| Compound | Space group | Case | Functional | Result |
|---|---|---|---|---|
| SrRu<sub>2</sub>P<sub>2</sub> | I4/mmm, tetragonal | neutral interstitial B atom (B<sub>i</sub>), 25-atom host supercell, chemical potentials taken from the elemental phases | r2SCAN | formation energy 1.33 eV |
| Nb2RhAl3 | P63/mmc | (10-10) surface, 4.5 Å film | PBEsol | surface energy 2.16 J/m2 |